Simulation summary

## PtRh2Sn [#123]
DFT-r2SCAN results
remark: metallic, and in good metals electrons carry most of the heat
electronic thermal conductivity by Wiedemann Franz at 300 K: 37 W/(m K)
bulk over shear modulus: 2.37
longitudinal sound speed: 5.01 km/s
transverse sound speed: 2.60 km/s
mean sound speed: 2.91 km/s
Debye temperature: 348 K
minimum lattice thermal conductivity: 0.92 W/(m K)

## MoRhV6 [#65]
DFT-r2SCAN results
remark: metallic, and in good metals electrons carry most of the heat
electronic thermal conductivity by Wiedemann Franz at 300 K: 45 W/(m K)
bulk over shear modulus: 3.22
longitudinal sound speed: 6.37 km/s
transverse sound speed: 2.98 km/s
mean sound speed: 3.36 km/s
Debye temperature: 420 K
minimum lattice thermal conductivity: 1.2 W/(m K)

## NbPSe [#71]
DFT-r2SCAN results
remark: metallic, and in good metals electrons carry most of the heat
electronic thermal conductivity by Wiedemann Franz at 300 K: 13 W/(m K)
bulk over shear modulus: 1.67
longitudinal sound speed: 6.14 km/s
transverse sound speed: 3.54 km/s
mean sound speed: 3.93 km/s
Debye temperature: 450 K
minimum lattice thermal conductivity: 1.1 W/(m K)

## D019 ZrNi3 [P63/mmc]
DFT-r2SCAN results
remark: metallic, and in good metals electrons carry most of the heat
electronic thermal conductivity by Wiedemann Franz at 300 K: 34 W/(m K)
bulk over shear modulus: 2.42
longitudinal sound speed: 5.81 km/s
transverse sound speed: 3.00 km/s
mean sound speed: 3.36 km/s
Debye temperature: 427 K
minimum lattice thermal conductivity: 1.2 W/(m K)

## Sc3CoAl3Ge2 [P-62m]
DFT-r2SCAN results
remark: metallic, and in good metals electrons carry most of the heat
electronic thermal conductivity by Wiedemann Franz at 300 K: 22 W/(m K)
bulk over shear modulus: 1.26
longitudinal sound speed: 7.00 km/s
transverse sound speed: 4.35 km/s
mean sound speed: 4.80 km/s
Debye temperature: 558 K
minimum lattice thermal conductivity: 1.3 W/(m K)

## Sc3NiGa2Al3 [P-62m]
DFT-r2SCAN results
remark: metallic, and in good metals electrons carry most of the heat
electronic thermal conductivity by Wiedemann Franz at 300 K: 24 W/(m K)
bulk over shear modulus: 1.27
longitudinal sound speed: 6.91 km/s
transverse sound speed: 4.28 km/s
mean sound speed: 4.72 km/s
Debye temperature: 547 K
minimum lattice thermal conductivity: 1.3 W/(m K)

## Hf2SnSb3 [P-4m2]
DFT-r2SCAN results
remark: metallic, and in good metals electrons carry most of the heat
electronic thermal conductivity by Wiedemann Franz at 300 K: 20 W/(m K)
bulk over shear modulus: 2.07
longitudinal sound speed: 3.97 km/s
transverse sound speed: 2.15 km/s
mean sound speed: 2.40 km/s
Debye temperature: 249 K
minimum lattice thermal conductivity: 0.56 W/(m K)

## CaGa3Mg [#119]
DFT-r2SCAN results
remark: metallic, and in good metals electrons carry most of the heat
electronic thermal conductivity by Wiedemann Franz at 300 K: 51 W/(m K)
bulk over shear modulus: 1.33
longitudinal sound speed: 5.03 km/s
transverse sound speed: 3.08 km/s
mean sound speed: 3.40 km/s
Debye temperature: 369 K
minimum lattice thermal conductivity: 0.83 W/(m K)